According to DFT (PBEsol), tetragonal Zr4CoAg [I422] has a formation energy per atom of -0.08 eV atom⁻¹.
At the rev-vdW-DF2 level, trigonal Co3Ni2Ru [P-3m1] shows a formation energy per atom of 0.10 eV atom⁻¹.
According to DFT (PBEsol), cubic Ba2ZrSnO6 [Fm-3m] has a formation energy per atom of -2.87 eV atom⁻¹.
According to LAK, V2NbCN2 [Pm] (remark: doubtful: it includes the strain energy of another functional's geometry) has a formation energy per atom of -0.80 eV atom⁻¹.
At the DFT (PBEsol) level, tetragonal Ni2NH [P-4m2] shows a formation energy per atom of 0.10 eV atom⁻¹.
At the SevenNet-0 (machine-learned potential) level, RbZn2BO3F2 [R32] (remark: doubtful: it relaxed to a cell whose proportions differ from the given one's by over 8%) shows a formation energy per atom of -2.21 eV atom⁻¹.
According to revPBE, orthorhombic BaSrRu2O6 [Amm2] (remark: doubtful: it includes the strain energy of another functional's geometry) has a formation energy per atom of -1.67 eV atom⁻¹.
At the DFT (LDA) level, orthorhombic AuNi3 [Pmmm] shows a formation energy per atom of 0.09 eV atom⁻¹.